Q: What does PBE give for Fe3Mn3P2Si in P-62m, #189?
A: The formation energy from the elements is -0.5 eV atom⁻¹.

Task: estimate the PBE result for AuHf3O in Pm-3m, #221.
Answer: formation energy from the elements -1.1 eV atom⁻¹

Q: What does r2SCAN give for CaOs2Si2 in I4/mmm, #139?
A: The formation energy from the elements is -0.6 eV atom⁻¹.

Q: What does r²SCAN+rVV10 give for Cs2F6InTl in Fm-3m, #225?
A: The formation energy from the elements is -2.8 eV atom⁻¹.

Task: estimate the r2SCAN result for CuGeTi in P63mc, #186.
Answer: formation energy from the elements -0.4 eV atom⁻¹

Task: estimate the r2SCAN result for KPrTe4 in P4/nbm.
Answer: formation energy from the elements -1.1 eV atom⁻¹

Q: What does r²SCAN+rVV10 give for GaMn2Ni2 in I4/mmm, #139?
A: The formation energy from the elements is -0.3 eV atom⁻¹.

Q: What does r²SCAN+rVV10 give for Tl2PbGeTe4 in I-42m?
A: The formation energy from the elements is -0.3 eV atom⁻¹.